DFT results

formula & system & theory & remark & C 1s BE (vs. E_vac of the adsorbate-free surface, one-point calibration to experiment) [eV] \\
\hline
amorphous Al2O3 surface with OH at an areal density of 7.2 nm⁻² & C atom (bonded to 3 H and C; 2.3 Å above the adsorbate-free surface's top heavy atom) of intact adsorbed Hf(NEtMe)4, coverage 0.45 per nm² & HSE06 ΔSCF on r²SCAN+rVV10 geometries & its lab check passed, but had no case like this; one small patch, and a learned potential made the glass; the surface is metastable, as it has a lower form; at best metastable, as a reacted form is lower & 289.65 \\
SiO2(101) (α-cristobalite, 4.9 OCH3 nm⁻²) & C atom (in C6H6N; bonded to H and 2 C; one of 5 alike) of reacted aniline (split into C7H9N (with CH3 from the slab, with no bond to the surface) and H (on O)), coverage 0.61 per nm² & PBEsol ΔSCF on r²SCAN+rVV10 geometries & its lab check passed, but had no case like this; other products may be lower & 289.14 \\